Simulation summary

formula, symmetry, method, remark, formation energy [eV/atom]
W3Si5C8, "P3m1, No. 156", PET-OMAD-S (machine-learned potential), -, 0.17
Al2AuPd, "P4/mmm, No. 123", r²SCAN+rVV10, doubtful: it includes the strain energy of another functional's geometry, -0.59
Ba4SrPbN2Bi2, "Cmmm, No. 65", r2SCAN meta-GGA, -, -0.80
Ta7Hf2C6, "P1, No. 1", OFR2, doubtful: it includes the strain energy of another functional's geometry, -0.79